DFT results

| formula | space group | method | mean atomic volume [Å3/atom] |
|---|---|---|---|
| Nb₈Cr | I4/mmm, #139 | GGA-PBEsol | 16.8 |